Simulation summary

| Compound | System | Method | Remark | Overall reaction energy, normalized per atom removed [eV] |
|---|---|---|---|---|
| (111) BaF₂ surface | reaction Ba* + 2 F* + H(Me2amd)(g) → Ba vacancy + BaF(Me2amd)(g) + HF(g) (Me2amd = N,N'-dimethylacetamidinate) at a top Ba atom (originally bonded to 7 F), in-plane supercell area: 1.48 nm2 | RPBE//r²SCAN+rVV10 | r2SCAN+rVV10 missed its lab check on which materials etch | 5.05 |